Computed values

Ag1 Ga2 Ti1 [P3m1]; PBEsol (remark: doubtful); mean magnitude of the group velocity on the Fermi surface: 2.524 10⁵ m/s
half-Heusler ScNiSb, +1% biaxial strain parallel to (111); LDA; calculated smallest valence-to-conduction band gap at the same k-point: 1.311 eV
C2 Hf1 Nb1 [P4/mmm]; PBEsol; E_f: -0.8 eV atom⁻¹
N2 Si1 W1 [P3m1], in the WAlN2 lattice; optB86b-vdW; calculated bandgap energy: 0.0 eV
B2 N1 P1 [P-4m2], -1.5% biaxial strain parallel to (001); r2SCAN; cell volume per atom: 8 Å^3/atom
C1 N2 Nb1 Ti2 [I4/mmm]; PBEsol; cell volume per atom: 10 Å^3/atom
Al1 B2 P3 [I-4m2]; PET-MAD-S 1.6 (machine-learned potential); cell volume per atom: 14 Å^3/atom
Si2 Sn2 Sr1 [P-3m1]; PBEsol (remark: doubtful); mean free path of electrons at 300 K: 11.10 nm